Computed values

Within DFT (PBEsol), Zr2HfGeO8 (space group I-4) is found to have a ΔE_f of -3.2 eV per atom.
Pb3ZrHf2O9 (space group Amm2) was studied in MACE-MPA-0+D3(BJ) (machine-learned potential), where its ΔE_f equals -2.7 eV per atom.